DFT results

[HSE06] Ti3C2Si [P63/mmc], point defect S_C, 1/16 substitution: electronic density of states near the Fermi level (within about 0.4 eV) = 0.267 states/eV per atom
[PBEsol] MgZr5Zn4 [P4/mmm]: volume = 18.5 A^3/atom